DFT results

- tetragonal BaAuIn<sub>2</sub>Ge (barium gold indium germanide) in No. 107: LDA elastic constant C33 101.7 GPa, elastic constant C44 36.38 GPa, Poisson's ratio (Hill average) 0.315, longitudinal speed of sound in a polycrystal 3.420 km/s, transverse speed of sound in a polycrystal 1.778 km/s, elastic Debye temperature 204.4 K
- hexagonal intermetallic MoPt<sub>3</sub> in No. 194: HSE06 elastic constant C33 488.7 GPa, elastic constant C44 93.78 GPa, Poisson's ratio (Hill average) 0.331, longitudinal speed of sound in a polycrystal 4.878 km/s, transverse speed of sound in a polycrystal 2.452 km/s, elastic Debye temperature 331.6 K
- rhombohedral intermetallic La<sub>6</sub>Al<sub>7</sub> in No. 166: PBEsol elastic constant C33 116.9 GPa, elastic constant C44 27.33 GPa, Poisson's ratio (Hill average) 0.260, longitudinal speed of sound in a polycrystal 4.387 km/s, transverse speed of sound in a polycrystal 2.498 km/s, elastic Debye temperature 285.5 K
- hexagonal La<sub>2</sub>Ni<sub>3</sub>Ge (lanthanum nickel germanide) in No. 187: PBEsol elastic constant C33 121.2 GPa, elastic constant C44 30.77 GPa, Poisson's ratio (Hill average) 0.366, longitudinal speed of sound in a polycrystal 4.240 km/s, transverse speed of sound in a polycrystal 1.950 km/s, elastic Debye temperature 243.4 K
- hexagonal Ta<sub>8</sub>RuAlC<sub>6</sub> (tantalum ruthenium aluminum carbide) in No. 187: PBEsol elastic constant C33 453.3 GPa, elastic constant C44 126.7 GPa, Poisson's ratio (Hill average) 0.275
- hexagonal ZrRh<sub>6</sub>Ge<sub>4</sub> (zirconium rhodium germanide) in No. 187: HSE06 elastic constant C33 300.8 GPa, elastic constant C44 100.5 GPa, Poisson's ratio (Hill average) 0.327
- SrFeRhAs2 in I-4m2: PBEsol elastic constant C33 87.18 GPa, elastic constant C44 34.44 GPa, Poisson's ratio (Hill average) 0.285, longitudinal speed of sound in a polycrystal 4.484 km/s, transverse speed of sound in a polycrystal 2.459 km/s, elastic Debye temperature 308.7 K
- rhombohedral Sr<sub>4</sub>S<sub>3</sub> (strontium sulfide) in No. 166: PBEsol elastic constant C33 70.36 GPa, elastic constant C44 15.35 GPa, Poisson's ratio (Hill average) 0.280, longitudinal speed of sound in a polycrystal 4.311 km/s, transverse speed of sound in a polycrystal 2.382 km/s, elastic Debye temperature 253.2 K
- trigonal Hf<sub>2</sub>VC<sub>3</sub> (hafnium vanadium carbide) in No. 164: PBEsol elastic constant C33 508.8 GPa, elastic constant C44 211.5 GPa, Poisson's ratio (Hill average) 0.210, longitudinal speed of sound in a polycrystal 6.925 km/s, transverse speed of sound in a polycrystal 4.196 km/s, elastic Debye temperature 618.7 K
- trigonal MgYPt<sub>2</sub>Si<sub>2</sub> (magnesium yttrium platinum silicide) in No. 164: PBEsol elastic constant C33 149.7 GPa, elastic constant C44 47.11 GPa, Poisson's ratio (Hill average) 0.312, longitudinal speed of sound in a polycrystal 4.819 km/s, transverse speed of sound in a polycrystal 2.517 km/s, elastic Debye temperature 325.3 K
- rhombohedral SbAsP<sub>6</sub> in No. 146: PBEsol elastic constant C33 40.58 GPa, elastic constant C44 39.53 GPa, highest zone-centre vibration of the computed cell 399.4 cm⁻¹, energy of mixing from AsP3 and SbP3 in the R3 structure 9.771 meV/atom, Poisson's ratio (Hill average) 0.311, longitudinal speed of sound in a polycrystal 4.035 km/s
- tetragonal BaSr<sub>2</sub>CaSb<sub>2</sub>O in No. 107: PBEsol elastic constant C33 50.71 GPa, elastic constant C44 19.48 GPa, highest zone-centre vibration of the computed cell 304.1 cm⁻¹, energy of mixing from BaSr3Sb2O and BaCa3Sb2O in the I4mm structure 44.80 meV/atom, Poisson's ratio (Hill average) 0.242, longitudinal speed of sound in a polycrystal 3.805 km/s
- tetragonal LaCuAlSi<sub>2</sub> (lanthanum copper aluminum silicide) in No. 119: PBEsol elastic constant C33 144.1 GPa, elastic constant C44 40.63 GPa, Poisson's ratio (Hill average) 0.299, longitudinal speed of sound in a polycrystal 5.536 km/s, transverse speed of sound in a polycrystal 2.967 km/s, elastic Debye temperature 378.7 K
- hexagonal Mo<sub>2</sub>Ga<sub>2</sub>C (molybdenum gallium carbide) in No. 194: HSEsol elastic constant C33 420.4 GPa, elastic constant C44 97.62 GPa, Poisson's ratio (Hill average) 0.258
- tetragonal Ru<sub>3</sub>PtGeSi<sub>3</sub> in No. 99: PBEsol elastic constant C33 342.1 GPa, elastic constant C44 83.00 GPa, Poisson's ratio (Hill average) 0.344, longitudinal speed of sound in a polycrystal 5.899 km/s, transverse speed of sound in a polycrystal 2.879 km/s, elastic Debye temperature 408.8 K
- rhombohedral intermetallic Ag<sub>6</sub>Cu in No. 148: PBEsol elastic constant C33 193.3 GPa, elastic constant C44 27.51 GPa, Poisson's ratio (Hill average) 0.385, longitudinal speed of sound in a polycrystal 3.943 km/s, transverse speed of sound in a polycrystal 1.703 km/s, elastic Debye temperature 227.5 K
- rhombohedral intermetallic Zr<sub>2</sub>V<sub>3</sub>Ir in No. 166: r²SCAN elastic constant C33 308.4 GPa, elastic constant C44 83.97 GPa, Poisson's ratio (Hill average) 0.323, longitudinal speed of sound in a polycrystal 5.705 km/s, transverse speed of sound in a polycrystal 2.917 km/s, elastic Debye temperature 382.1 K
- tetragonal intermetallic V<sub>8</sub>Ir in No. 139: PBEsol elastic constant C33 331.9 GPa, elastic constant C44 58.77 GPa, Poisson's ratio (Hill average) 0.369, longitudinal speed of sound in a polycrystal 6.022 km/s, transverse speed of sound in a polycrystal 2.742 km/s, elastic Debye temperature 391.8 K
- NbPt3S8 in P-3m1: r²SCAN+D3(BJ) elastic constant C33 30.68 GPa, elastic constant C44 15.02 GPa, highest zone-centre vibration of the computed cell 350.6 cm⁻¹, Poisson's ratio (Hill average) 0.287
- tetragonal intermetallic NbMo<sub>8</sub> in No. 139: PBEsol elastic constant C33 482.8 GPa, elastic constant C44 102.4 GPa, Poisson's ratio (Hill average) 0.301, longitudinal speed of sound in a polycrystal 6.518 km/s, transverse speed of sound in a polycrystal 3.476 km/s, elastic Debye temperature 463.2 K
- rhombohedral intermetallic WPt<sub>5</sub> in No. 155: r²SCAN elastic constant C33 449.0 GPa, elastic constant C44 67.83 GPa, Poisson's ratio (Hill average) 0.365, longitudinal speed of sound in a polycrystal 4.435 km/s, transverse speed of sound in a polycrystal 2.043 km/s, elastic Debye temperature 276.3 K
- tetragonal intermetallic CoGa<sub>2</sub> in No. 139: PBEsol elastic constant C33 212.2 GPa, elastic constant C44 68.96 GPa, Poisson's ratio (Hill average) 0.296, longitudinal speed of sound in a polycrystal 5.326 km/s, transverse speed of sound in a polycrystal 2.869 km/s, elastic Debye temperature 390.6 K
- Ba4AgIn in P4/mmm: PBEsol elastic constant C33 20.59 GPa, elastic constant C44 9.07 GPa, Poisson's ratio (Hill average) 0.250, longitudinal speed of sound in a polycrystal 2.380 km/s, transverse speed of sound in a polycrystal 1.374 km/s, elastic Debye temperature 130.1 K
- trigonal MoSi<sub>7</sub>C<sub>8</sub> in No. 156: GFN1-xTB (tight binding) elastic constant C33 371.9 GPa, elastic constant C44 94.91 GPa, Poisson's ratio (Hill average) 0.241
- tetragonal intermetallic Pd<sub>3</sub>Cu<sub>2</sub> in No. 123: PBEsol elastic constant C33 204.8 GPa, elastic constant C44 99.26 GPa, Poisson's ratio (Hill average) 0.372, longitudinal speed of sound in a polycrystal 4.833 km/s, transverse speed of sound in a polycrystal 2.181 km/s, elastic Debye temperature 308.8 K
- rhombohedral intermetallic Hf<sub>2</sub>WGa<sub>3</sub> in No. 166: PBEsol elastic constant C33 291.7 GPa, elastic constant C44 108.2 GPa, highest zone-centre vibration of the computed cell 325.3 cm⁻¹, Poisson's ratio (Hill average) 0.261, longitudinal speed of sound in a polycrystal 4.754 km/s, transverse speed of sound in a polycrystal 2.706 km/s
- hexagonal Sc<sub>2</sub>AsSe in No. 194: PBEsol elastic constant C33 165.9 GPa, elastic constant C44 77.67 GPa, Poisson's ratio (Hill average) 0.232
- rhombohedral HgB<sub>2</sub>SnO<sub>6</sub> in No. 148: r²SCAN elastic constant C33 146.1 GPa, elastic constant C44 23.67 GPa, Poisson's ratio (Hill average) 0.367, longitudinal speed of sound in a polycrystal 5.543 km/s, transverse speed of sound in a polycrystal 2.542 km/s, elastic Debye temperature 382.2 K
- CaY2InN in P4/mmm: HSE06 elastic constant C33 146.5 GPa, elastic constant C44 68.00 GPa, Poisson's ratio (Hill average) 0.172
- trigonal WCr<sub>3</sub>Al<sub>2</sub>C<sub>2</sub> (tungsten chromium aluminum carbide) in No. 156: PBEsol elastic constant C33 378.7 GPa, elastic constant C44 142.5 GPa, Poisson's ratio (Hill average) 0.226, longitudinal speed of sound in a polycrystal 7.205 km/s, transverse speed of sound in a polycrystal 4.286 km/s, elastic Debye temperature 627.4 K
- trigonal K<sub>2</sub>PbSnAs<sub>2</sub> (potassium lead tin arsenide) in No. 156: BLYP elastic constant C33 25.35 GPa, elastic constant C44 9.02 GPa, Poisson's ratio (Hill average) 0.244, longitudinal speed of sound in a polycrystal 2.787 km/s, transverse speed of sound in a polycrystal 1.622 km/s, elastic Debye temperature 162.2 K
- hexagonal intermetallic MgNi<sub>2</sub>In in No. 194: PBEsol elastic constant C33 260.6 GPa, elastic constant C44 32.32 GPa, Poisson's ratio (Hill average) 0.317, longitudinal speed of sound in a polycrystal 4.984 km/s, transverse speed of sound in a polycrystal 2.579 km/s, elastic Debye temperature 349.7 K